Computed values

the surface of monoclinic P21/c ZrO2 cut parallel to the (-111) plane (with water at a chemical potential of -1.0 eV from a free molecule's energy at 0 K, lowest termination found) was studied in r2SCAN+rVV10 (remark: this method missed its lab check), where its surface energy equals 1.01 J/m².